Compound  Symmetry  Theory  Unscreened Drude plasma energy [eV]  Smallest principal Drude plasma energy ħω_p [eV]  Lowest volume plasmon energy E_p [eV]  Plasmonic figure of merit −ε′/ε″ at 633 nm  Opaque-surface solar absorptance α_sol [%]  VLT (10 nm film) [%]
monoclinic CuSc6Se5  No. 12  DFT (r2SCAN)  2.49  2.40  17.85  0.03  57  54